First-principles data

cubic Ni<sub>3</sub>Si (space group Pm-3m, no. 221), Au solute, chemical potentials bounded by the elemental phases or spontaneous vacancy formation, competing compounds not considered
functional: PBEsol on r2SCAN geometries
remark: not checked against measurements
equilibrium activation energy for diffusion by the interstitial mechanism, relative to its most stable site (Ni-rich limit): 5.18 eV
equilibrium activation energy for diffusion by the interstitial mechanism, relative to its most stable site (Si-rich limit): 5.68 eV

TaN (space group P-6m2), dissolved Cd, rich limits set by the pure elements or spontaneous vacancies, ignoring other compounds
functional: r2SCAN
remark: not checked against measurements; a structure wasn't relaxed in its final electronic state; a lower, disordered structure isn't counted; this route is in doubt
equilibrium activation energy for diffusion by the interstitial mechanism, relative to its most stable site (Ta-rich limit): 12.36 eV
equilibrium activation energy for diffusion by the interstitial mechanism, relative to its most stable site (N-rich limit): 15.01 eV

tetragonal IrO<sub>2</sub> (space group P4<sub>2</sub>/mnm, no. 136), Fe solute, chemical potentials bounded by the elemental phases or spontaneous vacancy formation, competing compounds not considered
functional: PBEsol on r2SCAN geometries
remark: not checked against measurements
equilibrium activation energy for diffusion by the interstitial mechanism, relative to its most stable site (Ir-rich limit): 3.80 eV
equilibrium activation energy for diffusion by the interstitial mechanism, relative to its most stable site (O-rich limit): 6.46 eV

orthorhombic IrSi (space group Pnma, no. 62), Ge solute, chemical potentials bounded by the elemental phases or spontaneous vacancy formation, competing compounds not considered
functional: optB86b-vdW on r2SCAN geometries
remark: not checked against measurements; a lower, disordered structure isn't counted; this route is in doubt
equilibrium activation energy for diffusion by the interstitial mechanism, relative to its most stable site (Ir-rich limit): 3.87 eV
equilibrium activation energy for diffusion by the interstitial mechanism, relative to its most stable site (Si-rich limit): 2.75 eV